* cobalt aluminide (CoAl) [No. 221], under uniaxial tension along [110], all other stress components relaxed: DFT (r2SCAN) (remark: run without spin, though a magnetic state lies lower at the highest stress; past the first instability in r2SCAN) minimum acoustic wave modulus ρv_min² (12.5% strain in tension) -6.5 GPa, minimum acoustic wave modulus ρv_min² (20% strain in tension) -34.5 GPa
* lithium fluoride (LiF) [No. 225], shear plane (110), shear direction [11̄0], remaining stresses zero: DFT (r2SCAN) stiffness of the softest long-wavelength acoustic mode at a shear strain of 7% 37.9 GPa, stiffness of the softest long-wavelength acoustic mode at a shear strain of 10.5% 29.5 GPa
* TaAl3 [I4/mmm], D022 structure, under a constant hydrostatic pressure of 8 GPa, in tension along [001], other stresses relaxed, stress and strain counted from the hydrostatic state: DFT (r2SCAN) (remark: past the first instability in r2SCAN) minimum acoustic wave modulus ρv_min² (17.5% strain in tension) 28.9 GPa, minimum acoustic wave modulus ρv_min² (20% strain in tension) 21.2 GPa, minimum acoustic wave modulus ρv_min² (22.5% strain in tension) 6.7 GPa
* titanium dioxide (TiO₂) [No. 136], rutile-type, pulled along [100] with all other stress components at zero: DFT (r2SCAN) (remark: past the first instability in r2SCAN) minimum acoustic wave modulus ρv_min² (2.5% strain in tension) 51.9 GPa, minimum acoustic wave modulus ρv_min² (5% strain in tension) 57.5 GPa, minimum acoustic wave modulus ρv_min² (10% strain in tension) 61.8 GPa, minimum acoustic wave modulus ρv_min² (15% strain in tension) 57.7 GPa, minimum acoustic wave modulus ρv_min² (25% strain in tension) 23.3 GPa
* copper dialuminide (CuAl₂) [No. 140], C16 phase, under uniaxial tensile stress along [110]: DFT (r2SCAN) minimum acoustic wave modulus ρv_min² (2.5% strain in tension) 13.3 GPa
* indium phosphide (InP) [No. 186], wurtzite, (101̄0)[1̄21̄0] shear, all other stress components relaxed: DFT (r2SCAN) stiffness of the softest long-wavelength acoustic mode at a shear strain of 24.5% 7.0 GPa
* scandium trialuminide (Al₃Sc) [No. 221], L12 structure, hydrostatic tension of 2 GPa held constant, [100] uniaxial tension, other stresses relaxed, stress and strain zeroed at the hydrostatic state: DFT (r2SCAN) minimum acoustic wave modulus ρv_min² (10% strain in tension) 11.2 GPa
* zirconium trialuminide (ZrAl₃) [No. 139], D0₂₃ structure, uniaxial tension along [110], all other stresses relaxed: DFT (r2SCAN) minimum acoustic wave modulus ρv_min² (15% strain in tension) 17.0 GPa